Simulation summary

At the r2SCAN+rVV10 level, the etch step F2(g) → F (on a further Ge and a further Si) + F (on the site's own Si), with the surface's Ge-Si parted (the first reaction of F2 near the Si-Ge dimer bond of (*Ge)2(*GeF)SiF) on Si0.5Ge0.5(100)-(2×1), with one F on each dimer atom (near the site: one Ge atom starts bonded to F at 1.74, Si at 2.40, Si at 2.41, Si at 2.46 Å, 1.22 nm² cell) (remark: this method missed its lab check on barriers; another bond may react more easily; one random arrangement of the alloy; the saddle may be that of another motion) shows an energy barrier from the adsorbed state of 0.06 eV, an energy of the transition state relative to the isolated reactants of -0.16 eV, an energy barrier for the back reaction of 6.78 eV and a maximum energy climb along the reaction path, from any state to a later one of 0.06 eV.

According to DFT (PBEsol), the band of the Si-O stretch of OH bonded to Si (mixed with the bend of OH bonded to Si; motion of the slab's own bonds; the higher in wavenumber of 2 such; one mode per cell) at the reacting site after the step O-SiMe3* + MoO2Cl2 → O-MoO2Cl* + SiMe3Cl (earlier: SiMe3(NMe2) binds at O-H and loses NMe2 as HNMe2) on SiO2(101) (α-cristobalite, 4.9 single silanols/nm²) (A_cell = 1.6 nm²) (remark: not checked against measurements; the product may have lower forms; rough, from few k-points) has an IR intensity per cell summed over both in-plane directions of 110 km/mol.

According to r2SCAN+rVV10, the band of the C-H stretch of CH bonded to two C and two Mo (4 modes per cell) at the reacting site before the step C5H5* + H* → CpH (earlier: CpH dissociates at a bond to H) on clean Mo(110) surface (A_cell = 1.1 nm²) (remark: such values missed their lab check in r2SCAN+rVV10) has a lowest harmonic frequency in the band of 3114 cm^-1 and a highest harmonic frequency in the band of 3135 cm^-1.

At the transition-state theory on PBEsol with r2SCAN+rVV10's prefactor level, a single niobium adatom at an A-type step, with its square microfacet, on Cu(111) (remark: the same calculation in r2SCAN+rVV10 missed its lab check on barriers; the adatom is metastable, as it's lower once it enters or rearranges the surface; the prefactor is assumed, and may be tenfold off) shows a rate constant k(25 °C) per path for descent of the step by the exchange mechanism of 1.4e+10 s⁻¹ and a rate constant k(100 °C) per path for descent of the step by the exchange mechanism of 3.5e+10 s⁻¹.

At the r2SCAN meta-GGA level, Zr-substituted wurtzite Al0.75Sc0.25N (cation-site fraction 6.25%) with compensating cation vacancies (cation-site fraction 2.08%) ((0001) film, εxx = εyy = -1%, single SQS cell (Al32Sc12Zr3N48), lowest unconstrained switching pathway found, 48 f.u. switched) (remark: not checked against measurements) shows a barrier height for polarization switching of 62.7 meV per formula unit.

At the binary-encounter-Bethe (BEB) theory on G0W0 levels//ωB97X-D3(BJ) level, gaseous BBr3(py) (name: tribromo(pyridine)boron) (remark: not checked against measurements) shows a total ionization cross section at an incident electron energy of 70 eV of 28.3 Å², a total ionization cross section at an incident electron energy of 100 eV of 26.8 Å², a total ionization cross section at an incident electron energy of 200 eV of 20.5 Å², a total ionization cross section at an incident electron energy of 500 eV of 11.7 Å² and a total ionization cross section at an incident electron energy of 1000 eV of 7.00 Å².

At the r2SCAN-D4//ωB97X-D3(BJ) level, the gas-phase dissociative electron attachment e⁻ + Pd(OH)(hfac) → Pd(hfac) + OH⁻ (hfac: hexafluoroacetylacetonato) (remark: not checked against measurements) shows a thermochemical threshold Eth(0 K) of 0.98 eV.

At the BEEF-vdW on rev-vdW-DF2 geometries level, an ordered monolayer of the thiol C11H25NS (R-SH → RS* + ½ H2, R = 11-aminoundecyl) on bare Ir(111) (5.24 molecules per nm², 1 per cell) (remark: this kind of calculation missed its lab check; such changes were mostly too negative) shows a work function difference (coated minus uncoated) of -2.47 eV.

According to LAK on r2SCAN geometries, an O atom (bonded to 3 Ga and 1 Zn; 2.46 Å from the defect) at an O vacancy holding one H (charge -1; as H on metal; the missing O was bonded to 1 Ga and 3 Zn; nearest metals Zn at 1.7 Å, Zn at 1.9 Å, Ga at 2.2 Å, Zn at 2.6 Å and Ga at 3.2 Å) in a-Ga-Zn-O (cation ratio Ga:Zn = 1:1) (remark: such values missed their lab check; a learned potential made the glass; metals trap two of the electrons) has a ¹⁷O quadrupolar coupling constant C_Q of 2.66 MHz.

According to LDA on r2SCAN+rVV10 geometries, a ferroelectric Pca2_1 ZrO2(001) film sandwiched between Mo(110) electrodes under short-circuit conditions (8 cation planes thick, bcc Mo strained to fit the film, abrupt single-domain model, polarization counted from cubic fluorite, with 1 O added for each outermost cation at its top interface) (remark: not checked against measurements; an energy is sensitive to the k-mesh) has an energy difference between polarization states (up minus down) of -0.34 J/m^2.

At the r2SCAN meta-GGA level, a Zn atom (bonded to 4 O at 1.90 to 2.07 Å) in a-In-Zn-O (cation ratio In:Zn = 1:2) (defect-free, melt-quenched sample 5) (remark: such values missed their lab check; a learned potential made the glass) shows a ⁶⁷Zn quadrupole coupling constant (C_Q) of 22.4 MHz and an asymmetry ηQ of the quadrupole coupling tensor of 0.45.

At the HSE06 hybrid DFT level, O vacancy with added H near the amorphous HfO2/amorphous SiO2 interface (distance from interface 1 into the amorphous HfO2: 2.0 Å) (remark: one site in one model; the defect moves or rebonds away from this site; a lower structure may be missing; not checked against measurements) shows a H binding energy relative to interstitial H 3.8 Å into a-HfO2, positive if bound, EF at midgap of a-HfO2 of -0.84 eV.

At the r2SCAN on r2SCAN+rVV10 geometries level, the reaction Hf-O + H2S → Hf-SH + H-O of one molecule with one Hf-O bond in amorphous phase of HfO2 (for the bond with the lowest-lying transition state identified) (remark: barely checked against measurements; a learned potential made the glass; probably about 0.2 eV too low, to judge by coupled cluster on molecules; the search is unsure in glasses with a metal; the molecule may have easier ways to react; the attacked bond doesn't fully break; a higher saddle may lie on the way) shows an activation energy relative to the molecule's lowest-energy state next to the bond of 0.87 eV.

According to HSE06-D3(BJ)//r2SCAN+rVV10, the reaction Si-H* + SiH3(NiPr2) → Si-SiH3* + HNiPr2 (ligand exchange on a hydrogen-ended surface) on 4H-SiC(0001) with every top-layer Si capped by one H (lateral cell size 0.98 nm²) (remark: not checked against measurements; on the hexagonally stacked one of this polytype's two terraces) has a ΔE_ads of the pre-reaction complex (negative when bound) of -0.57 eV, an energy of reaction ΔEr (reactants and products both separated) of 0.10 eV, an energy of reaction with all products still adsorbed, relative to the isolated reactants of -0.33 eV and an E_des of the gas-phase product of 0.43 eV.

At the HSE06 hybrid DFT level, substitutional sulfur (S_C) in cubic C (space group No. 227) (charge +1, spin 1/2, about C3v symmetry, nucleus: C with 4 C at 1.53 to 1.55 Å, 3.9 Å from the atom with the most spin, mean of 6 alike) shows a smallest-magnitude principal value of the ¹³C hyperfine tensor of 6.67 MHz, an intermediate-magnitude principal value of the ¹³C hyperfine tensor of 6.73 MHz, an A(¹³C) principal value (largest in magnitude) of 8.32 MHz and a core-polarization contribution to the ¹³C isotropic hyperfine coupling constant of -0.18 MHz.

According to r2SCAN meta-GGA, an In atom (bonded to 4 O; to 5 O without the defect; 2.38 Å from the defect) at an O vacancy (charge +2; the missing O was bonded to 3 In and 1 Ga; nearest metals In at 2.4 Å, In at 2.4 Å, Ga at 2.5 Å, In at 2.6 Å and Ga at 3.1 Å) in a-In-Ga-O (cation ratio In:Ga = 1:1) (remark: such values missed their lab check, which had only other elements; a learned potential made the glass; includes a lasting rearrangement of the glass) has a nuclear quadrupole interaction constant C_Q(¹¹⁵In) of 267 MHz and an asymmetry ηQ of the quadrupole coupling tensor of 0.64.

According to harmonic transition-state theory on rev-vdW-DF2, H transfer to the surface (AlH(CH3)2* → Al(CH3)2* + H*) on the Al-terminated Al3Ta(110) slab with a preadsorbed I layer of 5.7 atoms nm⁻² (lateral cell area: 1.4 nm²) (remark: this method missed its lab check on clean surfaces' barriers; any barrier to entering the layer is left out) has a log₁₀ of the reaction probability per gas-surface collision at 300 °C, without blocking by the layer of 0.0.

According to PBEsol on HSE06 geometries, a defect pair of substitutional manganese on the gallium site and an interstitial lithium atom (Mn_Ga–Li_i) in wurtzite GaN (space group No. 186) (charge +1, spin 2, about C1 symmetry, nucleus: Ga with 4 N at 1.94 to 1.96 Å, 3.14 Å from the atom with the most spin) has a ⁶⁹Ga quadrupole coupling constant of 6.94 MHz and an atomic spin population (Voronoi partitioning) of 0.011 electrons.

According to LAK on r2SCAN geometries, an O atom (neighbours Zn at 2.07 Å (which has 4 O), In at 2.10 Å (3 O), In at 2.13 Å (5 O), In at 2.27 Å (6 O); 4.04 Å from the defect) at an O vacancy holding one H (charge 0; as H on metal; the missing O was bonded to 3 In; nearest metals In at 2.1 Å, In at 2.2 Å, In at 2.8 Å, In at 2.9 Å and In at 3.5 Å) in a-In-Zn-O (cation ratio In:Zn = 2:1) (remark: a learned potential made the glass; the structure isn't a minimum in HSE06; this form is never the stable one in HSE06) has an integrated s spin density within the atom's PAW sphere of 0.007 electrons and a p-orbital spin population in the atom's PAW sphere of 0.094 electrons.

According to HSE06 on r2SCAN geometries, an O atom (neighbours Ga at 1.85 Å (which has 3 O), Ga at 1.90 Å (4 O), Zn at 2.07 Å (4 O); 3.34 Å from the defect) at an O vacancy holding one H (charge 0; as H on metal; the missing O was bonded to 2 In, 1 Ga and 1 Zn; nearest metals In at 1.9 Å, In at 2.5 Å, Zn at 2.6 Å, Ga at 2.9 Å and Zn at 3.4 Å) in low-density amorphous structure of InGaZnO4 at 4.75 grams per cubic centimetre (remark: a learned potential made the glass; it may ionize in a larger cell; this form is never the stable one in HSE06) has an integrated s spin density within the atom's PAW sphere of 0.011 electrons and a p-orbital spin population in the atom's PAW sphere of 0.044 electrons.

According to r2SCAN+rVV10//rev-vdW-DF2, the reaction [CH3][N]1[SiH2]2[N]([CH3])[C]12[CH3]* → cyclo[C(CH3)N(CH3)SiH2N(CH3)]* on Ni/Si-terminated NiSi(010) (axes b < a < c) (remark: not checked against measurements; a bond is so stretched that an adsorbate may be little more than its pieces) has an energy change of the surface reaction, each species adsorbed on its own of -0.28 eV.

According to RPBE on r2SCAN geometries, a recoiling Al atom in AlSb (space group F-43m) (bonded to 4 Sb, 144-atom cell at 0 K, kicked about 3° off [-1-1-1], 68° from pointing at a bonded neighbour, on a line that passes 2.3 Å from the Sb atom 4.6 Å ahead, one trajectory after a recoil of 24.8 eV) (remark: not checked against measurements) has a highest potential energy of any trajectory frame, referenced to the ideal crystal of 20.45 eV.

At the r2SCAN+rVV10 level, the reaction Si-C + H2S → Si-SH + H-C of one molecule with one Si-C bond in amorphous organosilicate dielectric (SiCOH) with a CH2 bridge fraction of 0.25 (model composition Si32C16O48H32) (after reaction at one Si–C bond (1.85 Å) chosen for its low-lying transition state, where the attacked Si had 2 O and 2 C neighbors and the leaving C had 2 H and 2 Si, at 106°, 111° and 114° to the bond) (remark: the glass is a bond-switching model) shows a leaving-group distance d(Si–C_lg) at the attacked Si of 3.75 Å, a distance from the molecule-derived S to the attacked Si site of 2.15 Å, a distance between the attacking molecule's sulfur and the transferring hydrogen of 2.51 Å and a distance d(C–H) between the leaving and transferred atoms of 1.09 Å.

At the HSE06 on r2SCAN geometries level, a Ga atom (bonded to 4 O at 1.82 to 1.91 Å) in Ga2O3 (amorphous) (defect-free, melt-quenched sample 8) (remark: such values missed their lab check; a learned potential made the glass) shows a ⁷¹Ga NMR quadrupolar coupling parameter C_Q of 26.1 MHz.